We ran r2SCAN on TaW (space group No. 65) and found that its density of states at the Fermi level is 0.727 states/eV per atom, its mean Fermi velocity is 6.518 10⁵ m/s, its shear modulus (Hill average) is 70.54 GPa, its Young's modulus (Hill average) is 193.8 GPa, its Poisson's ratio (Hill average) is 0.373 and its longitudinal speed of sound in a polycrystal is 4.399 km/s.

When an atomically thin sheet of MoSe$_2$ is calculated with HSE06, the ionization potential is 5.73 eV.